DFT results

Formula & Space group & Case & Theory & Result \\
\hline
CoZrH$_{3}$ & Cmcm & no spin & DFT-LDA & density of states within about 0.2 eV of the Fermi level 0.504 states/eV per atom \\
NbSi$_{4}$C$_{5}$ & Imm2 & - & GFN1-xTB (tight binding) & volume 12 Å³/atom \\